{"compound": "monoclinic MgCo₃O₄", "space_group": "Pm, #6", "method": "DFT-PBEsol", "V/N [Å³ per atom]": 11.0}
{"compound": "orthorhombic Li₈SiGeO₈", "space_group": "Amm2, #38", "system": "uniaxial [010] strain of -1.6%", "method": "GLLB-SC", "remark": "doubtful", "hole conductivity effective mass (directional harmonic mean) [m₀]": 2.509}